Calculated properties

Compound	Case	Method	Remark	q_IAO(Hf) in the ground state [e]
amorphous HfO2 on amorphous InGaZnO4	Hf atom (bonded to 5 O at 2.05 to 2.12 Å; 2.1 Å from the defect's centre; 1.3 Å into the amorphous HfO2 from the interface) at an O vacancy (charge 0; 1.8 Å into the amorphous HfO2 from the interface) in a stack	HSE06 hybrid DFT	one small model of the interface; this charge may be bound only by the small cell	1.33